Zr8Ru7OsTe8 [F-43m] / DFT (r2SCAN) / net magnetic moment μ: 0.00 Bohr magnetons per atom
BaHgTe2 [I4/mcm] / QSGW with the vertex / Eg (QSGW with vertex corrections): 1.33 eV / lowest direct QP bandgap (QSGW incl. vertex correction): 1.61 eV
CaBe2As2 [P-3m1], (0001) surface / DFT (r2SCAN) / surface energy: 0.56 J/m^2
GaAl2Se3 [P63/mcm], neutral missing Se atom (V(Se)) / r2SCAN+D4 / vacancy-induced Δμ_tot: 0.00 μ_B